Task: estimate the GGA-PBEsol result for cobalt at the Σ5 (310)[001] symmetric tilt grain boundary in fcc copper (Γ = 1/0.81 atoms/nm²) (remark: only its sign in r2SCAN was checked against measurements).
Answer: Rice-Wang change in work of separation per solute atom, solute at its most stable site on either fracture surface (negative if embrittling) -0.22 eV

Q: What does GGA-PBEsol give for Si at the Σ17 (530)[001] STGB in bcc Mo (Γ = 1/0.87 atoms/nm²) (remark: only its sign in r2SCAN was checked against measurements)?
A: The Rice-Wang change in work of separation per solute atom, solute at its most stable site on either fracture surface (negative if embrittling) is -1.06 eV.